Calculated properties

According to DFT-r2SCAN, LuAsTe (space group P4/nmm) has a wavenumber of the lowest-lying optical phonon at the Brillouin zone centre (negative if imaginary) of 55.66 cm^-1.
At the DFT-r2SCAN level, trigonal NaScMnCl₆ (space group P312) shows a wavenumber of the lowest-lying optical phonon at the Brillouin zone centre (negative if imaginary) of 73.71 cm^-1.